DFT results

C2H6Hg in P21/c, at 0.5 GPa; r²SCAN+rVV10 (remark: doubtful); hole mass (harmonic mean over directions): 1.796 m_e